Calculated properties

[diffusion Monte Carlo on cohesion (with LDA's fixed nodes, against r²SCAN+rVV10)] periclase (magnesium oxide): diffusion Monte Carlo correction to the cohesive energy = -0.22 eV/atom